Calculated properties

r2SCAN+rVV10 gives BiAsSe₃ in P2₁/m, no. 11 a mean atoms-in-molecules (AIM) basin volume for Bi of 23.9 Å³, a mean atoms-in-molecules (AIM) basin volume for As of 21.3 Å³ and a mean atoms-in-molecules (AIM) basin volume for Se of 34.3 Å³.
r²SCAN predicts that Ho6Ni2Ga in Immm has a mean atoms-in-molecules (AIM) basin volume for Ho of 21.9 Å³, a mean atoms-in-molecules (AIM) basin volume for Ni of 23.9 Å³ and a mean atoms-in-molecules (AIM) basin volume for Ga of 34.8 Å³.
r²SCAN gives Ba4Bi2O9 in P-1 a mean atoms-in-molecules (AIM) basin volume for Ba of 24.3 Å³, a mean atoms-in-molecules (AIM) basin volume for Bi of 13.0 Å³ and a mean atoms-in-molecules (AIM) basin volume for O of 15.5 Å³.
r²SCAN predicts that CoIr3 in Pmmm has a mean atoms-in-molecules (AIM) basin volume for Co of 9.6 Å³ and a mean atoms-in-molecules (AIM) basin volume for Ir of 14.8 Å³.
r²SCAN gives Ir2AgSn4 in R-3m a mean atoms-in-molecules (AIM) basin volume for Ir of 23.5 Å³, a mean atoms-in-molecules (AIM) basin volume for Ag of 21.1 Å³ and a mean atoms-in-molecules (AIM) basin volume for Sn of 20.6 Å³.
r²SCAN gives Au₈CuPt₂ in C2/m, no. 12 a mean atoms-in-molecules (AIM) basin volume for Pt of 16.9 Å³, a mean atoms-in-molecules (AIM) basin volume for Cu of 11.4 Å³ and a mean atoms-in-molecules (AIM) basin volume for Au of 17.1 Å³.
r²SCAN gives HfAgKF₆ in P312, no. 149 a mean atoms-in-molecules (AIM) basin volume for K of 20.8 Å³, a mean atoms-in-molecules (AIM) basin volume for Ag of 21.5 Å³, a mean atoms-in-molecules (AIM) basin volume for Hf of 9.7 Å³ and a mean atoms-in-molecules (AIM) basin volume for F of 17.5 Å³.
r²SCAN gives GaAg₄Mg₃ in Immm, no. 71 a mean atoms-in-molecules (AIM) basin volume for Mg of 6.3 Å³, a mean atoms-in-molecules (AIM) basin volume for Ag of 23.7 Å³ and a mean atoms-in-molecules (AIM) basin volume for Ga of 28.6 Å³.